First-principles data

At the r2SCAN+rVV10 level, tetragonal mercury gallium selenide (#121) shows a formation energy of -0.58 eV/atom.
According to time-dependent r2SCAN, AlB2-type NbB2 (P6/mmm) has a main peak of electron energy loss by TDDFT of 24.3 eV.